Calculated properties

With PET-OMat-S (machine-learned potential), we obtain for tetragonal Pd9CuSn2 (space group P4/mmm) (+2% [110] uniaxial strain, lateral dimensions fixed) a strain energy Es of 3.881 meV per atom and a uniaxial tensile stress (negative in compression) of 3.782 GPa.

With PET-OMat-S (machine-learned potential), we obtain for rhombohedral NaCdI3 (space group R-3) (-1% (0001) biaxial strain) a strain energy Es of 0.852 meV per atom and a direction-averaged in-plane stress σip (positive for tension) of -0.327 GPa.

With r2SCAN+D3(BJ), we obtain for orthorhombic HfTe5 (space group Cmcm) (-4.5% [100] uniaxial strain, lateral dimensions fixed) (remark: doubtful) a strain energy Es of 18.85 meV per atom.

Calculations on trigonal Hf4SnS7Se3 (space group P3m1) ([11-20] axis strained uniaxially by +2.4%) with PET-OMat-S+D3(BJ) (machine-learned potential) yield a strain energy Es of 4.754 meV per atom and a uniaxial tensile stress (negative in compression) of 2.767 GPa.

Calculations on tetragonal La2Ir3CuGa4 (space group P-4m2) (-1% (110) biaxial strain) with HSE06 (remark: doubtful) yield a strain energy Es of 1.030 meV per atom.

Calculations on monoclinic TiSn3S6Se2 (space group C2) (-1.6% (100) biaxial strain) with PET-OMat-S (machine-learned potential) yield a strain energy Es of 2.371 meV per atom and a direction-averaged in-plane stress σip (positive for tension) of -0.987 GPa.

With r²SCAN, we obtain for rhombohedral ordered SnS0.2Te0.8 (space group R-3m) (+1% (10-10) biaxial strain) a strain energy Es of 1.434 meV per atom and a direction-averaged in-plane stress σip (positive for tension) of 0.767 GPa.

Calculations on orthorhombic Ti2Ta2CoAl7 (space group Imm2) (-1.5% (001) biaxial strain) with PET-OMat-S (machine-learned potential) yield a strain energy Es of 4.814 meV per atom and a direction-averaged in-plane stress σip (positive for tension) of -3.411 GPa.